Computed values

DFT (r2SCAN) predicts that the (001) surface of Y4Fe3Al16 (Pm) has a specific surface energy of 1.37 J/m2.

DFT (r2SCAN) gives a (001) slab of Pd$_{40}$NbMg$_8$Sb$_7$ (I4/mmm) a specific surface energy of 1.47 J/m2.